Within rev-vdW-DF2//r²SCAN+rVV10, the etch step (*Ge)(*Si)(*SiCl)GeCl + Cl(g) → (*Si)(*SiCl)GeCl2 + *Ge• (Cl• breaking the Ge-Ge back bond) on Si₀.₅Ge₀.₅(100)-(2×1) with one Cl per dimer atom (at a site where one Ge atom starts bonded to Cl at 2.16, Si at 2.41, Si at 2.47, Ge at 2.44 Å, 1.22 nm² cell) (remark: r2SCAN+rVV10 missed its lab check on barriers; its electronic state is in doubt; one random arrangement of the alloy; other bonds change too; semilocal DFT tends to lower or remove radicals' barriers; the saddle may be that of another motion; without the halogen atom's spin-orbit coupling) is found to have a transition state energy with respect to the separated reactants of -0.41 eV.
An O atom (bonded to 2 In and 1 Ga; 3.20 Å from the defect) at interstitial H (charge +1; as a hydroxyl; nearest metals In at 2.5 Å, In at 2.7 Å, In at 2.7 Å, In at 2.8 Å and In at 2.9 Å) in amorphous In-Ga mixed oxide with a molar In-to-Ga ratio of 2:1 was studied in LAK on r²SCAN geometries (remark: such values missed their lab check; a learned potential made the glass), where its ¹⁷O quadrupolar coupling constant C_Q equals 4.17 MHz.